DFT results

compound; space group; case; method; result; experiment
hafnium orthosilicate; C222_1; -; SevenNet-0 (machine-learned potential); formation energy from the elements -3.07 eV per atom; HfSiO4 (hafnon (zircon structure), I41/amd): formation enthalpy = -3.5422 eV/atom (298 K, drop solution calorimetry)
ZrGe3O8; Pmmm; -; MACE-MPA-0 (machine-learned potential); formation energy from the elements -2.13 eV per atom; -
Bi3Se4Br; C2/m; -0.8% uniaxial strain along [010]; PBEsol; average volume per atom 27.9 A^3/atom; -
AlWMo; Imm2; at 16 GPa; SCAN; "electronic DOS in a window of about ±0.2 eV centered on the Fermi energy 0.552 states/eV per atom; mean magnitude of the group velocity on the Fermi surface 5.470 10⁵ m/s"; -
ordered Ga0.5Al0.5Sb; P-4m2; -; PBEsol; formation energy from the elements -0.11 eV per atom; -
Ni3Al4; C2/m; +1% uniaxial strain along [010]; PBEsol; electronic DOS in a window of about ±0.2 eV centered on the Fermi energy 0.498 states/eV per atom; -
BaIn2SiGe; I4mm; -; SevenNet-0 (machine-learned potential); "isotropic shear modulus μ (Hill approximation) 6.53 GPa; E_Hill 18.55 GPa; C11 47.55 GPa; C12 30.17 GPa; C13 33.08 GPa; C33 65.44 GPa"; -
ordered Hf0.5Ti0.5O2; R-3m; -; PBEsol; "density ρ 8.085 g cm⁻³; mean nearest-neighbour (NN) spacing 2.091 angstrom; unit-cell parameter a 3.503 angstrom; unit-cell edge length c 16.83 angstrom; average nearest-neighbor distance at the 8-coordinate Ti site 2.101 angstrom"; Hf0.5Ti0.5O2 (Pbcn): density = 7.21 g/cm³
tin(IV) sulfide; I-42d; -; GLLB-SC; calculated bandgap energy 3.54 eV; SnS2 (CdI2 type, P-3m1): band gap = 2.22 eV (single crystal, 300 K, indirect, allowed transitions, optical absorption)
rock-salt ScN; Fm-3m; -3% biaxial strain in the (001) plane; TPSS; "strain energy 35.53 meV atom⁻¹; average in-plane stress (σxx + σyy)/2 (tensile > 0) -17.11 GPa"; -
Hg6Si2O7; C2/m; -0.5% uniaxial strain along [010]; PBEsol; hole effective mass (harmonic mean over directions) 0.741 m_e; -
Ca2LaSiP; P4mm; -; LAK; average volume per atom 33.5 A^3/atom; -